Relaxed structures from a DFT study of N on O's site next to N on O's site in La2O3 (P-3m1); on the O site with 4 La at a mean 2.39 Å and the O site with 4 La at a mean 2.39 Å

They can include metastable forms, forms that only their symmetry keeps from distorting, and reference structures, such as a clean host or a free molecule. Many lattices were held, and may come from another functional. Learned potentials proposed many of the starting structures, and made any amorphous part.

A supercell with the defect (48 La, 2 N and 70 O atoms, charge +3, net moment 1 μB), relaxed in HSE06:
120
Lattice="0 13.6321 0 11.8057 -6.816 0 0 -6.816 -12.254" pbc="T T T"
O 9.865 -10.272 -12.179
O 7.88 -6.838 -12.246
O 11.794 -6.776 -12.176
O 9.737 -3.506 -12.223
O 7.935 -0.073 -12.183
La 3.893 -4.511 -10.772
La 5.936 -1.106 -10.776
La 3.991 2.305 -10.765
La 5.929 -7.975 -10.733
La 9.838 -7.987 -10.733
La 11.735 -4.671 -10.661
La 7.824 -4.577 -10.724
La 0.001 -4.535 -10.721
La 1.966 -1.074 -10.736
La 7.952 2.253 -10.722
La 1.963 5.682 -10.732
La 9.743 -1.137 -10.624
O 3.922 -2.252 -10.151
O 11.754 -2.339 -10.198
O 7.843 -9.118 -10.089
O 1.97 -5.682 -10.086
O 5.814 -5.704 -10.149
O 0.059 -2.26 -10.093
O 1.988 1.181 -10.097
O 5.958 1.182 -10.12
O 3.942 4.584 -10.077
O 9.783 -5.722 -10.029
O 7.848 -2.312 -10.023
O 9.862 1.1 -10.03
O 3.906 -4.515 -8.35
O 5.919 -1.102 -8.361
O 3.985 2.307 -8.354
O 11.798 -11.362 -8.291
O 9.826 -7.998 -8.304
O 5.925 -7.928 -8.292
O 7.811 -4.596 -8.264
O 11.779 -4.595 -8.288
O 1.903 5.664 -8.289
O 9.846 -1.162 -8.233
O 2.016 -1.074 -8.186
O 7.956 2.291 -8.232
La 4.025 -2.277 -7.759
La 5.817 -5.667 -7.66
La 5.945 1.163 -7.659
La 2.033 1.257 -7.723
La 1.961 7.937 -7.658
La 9.777 -5.719 -7.619
La 0.001 -2.277 -7.648
La 7.831 -2.308 -7.608
La 11.802 -2.341 -7.647
La 9.874 1.095 -7.609
La 3.929 4.572 -7.648
La 7.838 4.561 -7.648
O 5.837 -3.335 -6.2
O 4.04 0.098 -6.157
O 1.978 3.364 -6.21
O 3.907 6.859 -6.201
O 9.841 -3.477 -6.117
O 1.91 -3.352 -6.05
O 7.847 -0.024 -6.108
O 5.893 3.429 -6.137
O 7.992 -6.892 -6.034
O 11.783 -6.943 -6.005
O 0.01 6.926 -6.035
O 10.095 3.524 -5.892
La 2.211 -0.984 -5.15
La 9.781 -7.943 -4.615
La 7.906 -4.565 -4.574
La 3.911 -4.467 -4.619
La 9.846 -1.176 -4.6
La 5.953 -1.107 -4.6
La 0.012 2.217 -4.603
La 11.798 2.193 -4.611
La 3.974 2.323 -4.603
La 7.879 2.264 -4.59
La 1.96 5.714 -4.592
La 5.905 5.702 -4.61
O 3.897 -2.158 -3.962
O 2.03 1.078 -3.968
O 9.832 1.093 -3.955
O 0.027 4.514 -3.983
O 7.84 4.534 -3.952
O 3.926 4.591 -3.961
O 5.893 7.99 -3.999
O 9.845 -5.707 -3.907
O 7.879 -2.303 -3.948
O 5.915 1.164 -3.938
O 1.977 7.971 -3.93
N 0.57 -1.967 -3.379
N 1.408 -1.436 -2.741
O 11.803 -4.559 -2.197
O 9.854 -1.181 -2.166
O 5.937 -1.121 -2.175
O 7.865 2.25 -2.19
O 3.945 2.318 -2.173
O 11.749 2.333 -2.159
O 9.882 5.571 -2.165
O 5.899 5.717 -2.18
O 3.935 9.122 -2.22
O 7.886 -4.576 -2.128
O 1.947 5.713 -2.145
La 5.875 7.979 -1.553
La 9.87 -5.75 -1.508
La 3.997 -2.276 -1.512
La 7.872 -2.287 -1.517
La 9.805 1.088 -1.526
La 1.98 1.218 -1.515
La 5.902 1.151 -1.538
La 0.015 4.515 -1.535
La 7.826 4.521 -1.528
La 3.935 4.587 -1.528
La 1.964 8.011 -1.525
La 11.566 4.395 -0.975
O 3.683 -0.111 -0.225
O 5.783 -3.33 -0.092
O 0.061 -0.051 -0.076
O 1.959 3.298 -0.089
O 1.994 10.351 -0.122
O 5.927 3.431 -0.025
O 3.933 6.886 -0.014
